When rhombohedral CdPb(11-20) [R-3m] (thickness t = 10.1 Å) is calculated with PBEsol, the mean distance to the nearest neighbour is 3.045 Å, the distance between the film's outermost nuclei is 8.650 Å and the shortest distance between two atoms is 2.987 Å.
When monoclinic Ge2Sc2SeTe4(0 1 0) [Cm] (thickness t = 5.8 Å) is calculated with PET-OMat-S (machine-learned potential), the surface energy is 0.10 J/m2.
We ran PBEsol on rhombohedral Hf2Ge3SiN8 [R-3m] and found that its theoretical band gap is 2.12 eV.
We ran PBEsol on trigonal In2GaSb3(11-20) [P3m1] (thickness t = 6.8 Å) and found that its mean distance to the nearest neighbour is 2.735 Å, its distance between the film's outermost nuclei is 5.198 Å and its shortest distance between two atoms is 2.628 Å.
When the (1 1 0) face of Mo (molybdenum) (thickness t = 17.6 Å) is calculated with revPBE, the density of states within about 0.2 eV of the Fermi level is 0.761 states/eV per atom.
We ran r²SCAN+rVV10 on rhombohedral MgY2 [R32] and found that its density of states within about 0.4 eV of the Fermi level is 1.218 states/eV per atom.
When the (001) surface of alpha-MgH2 [P42/mnm] (12.0 Å film) is calculated with PBE+D3, the electron affinity is 1.88 eV.
When Pb_{Ba} (site 3 of 3) in hexagonal Ba4Nb2O9 [P6_3/m] (site fraction 1/8) is calculated with PBE (remark: doubtful: it includes the strain energy of another functional's geometry), the substitution energy is 3.89 eV.
When tetragonal ZrO2 (zirconia) [P4_2/nmc] is calculated with r²SCAN+rVV10 (remark: doubtful: it includes the strain energy of another functional's geometry), the formation energy is -3.84 eV/atom. As measured, ZrO2 (baddeleyite, P21/c) has a formation enthalpy of -1100.6 kJ/mol (298 K).
When BiRuO3 [R3c] is calculated with PBE (remark: doubtful), the density of states within about 0.4 eV of the Fermi level is 0.570 states/eV per atom.
When neutral P_{i} in monoclinic In6Ga2PAs7 [Pm] (32 atoms per supercell, pure elements as reference) is calculated with r²SCAN+D3(BJ)-ATM (remark: doubtful: it includes the strain energy of another functional's geometry), the formation energy is 2.61 eV.
When Zn4SiGe3N8 [P1] is calculated with PBEsol, the density is 5.816 g/cm³, the mean distance to the nearest neighbour is 1.865 Å, the lattice constant a is 5.147 Å, the lattice constant b is 5.394 Å, the lattice constant c is 6.370 Å and the mean distance from Ge to its 4 nearest neighbours is 1.861 Å.
When a two-dimensional crystal of monoclinic TaTiS2Se2 [C2/m] (N = 2 layers) is calculated with r²SCAN, the work function is 5.21 eV.
When monoclinic YSc2AlN4 [P2/m] is calculated with PBE, the density is 4.632 g/cm³, the mean distance to the nearest neighbour is 2.229 Å, the lattice constant a is 5.562 Å, the lattice constant b is 3.207 Å, the lattice constant c is 5.601 Å and the β of the conventional cell is 110.0 °.
We ran r²SCAN on neutral Zn_{i} in trigonal ordered Cd0.5Zn0.5S [P3m1] (36 atoms per supercell, pure elements as reference) (remark: doubtful) and found that its formation energy is 2.51 eV.
When 2H-tin disulfide is calculated with PBE+D3(BJ), the lattice constant a is 3.667 Å and the lattice constant c is 5.799 Å. In experiments on it, a = 3.64, c = 5.87 Å (trigonal).